compound; space group; system; theory; remark; volume [Å³ per atom]
TiNiCu4Al2; Pmmm; +1% biaxial strain in the (010) plane; SevenNet-0 (machine-learned potential); doubtful: it relaxed to a cell whose proportions differ from the given one's by over 8%; 13.0
ordered Sn0.75Ge0.25Te; P2/c, monoclinic; +3% axial strain in the [001] direction; MACE-MPA-0 (machine-learned potential); -; 31.7
Pt2NiFe9Mn3; Cm, monoclinic; -; MACE-MPA-0 (machine-learned potential); -; 12.3
Bi5CN4; I4/m, tetragonal; -; r²SCAN-L; doubtful: it relaxed to a cell whose proportions differ from the given one's by over 8%; 18.1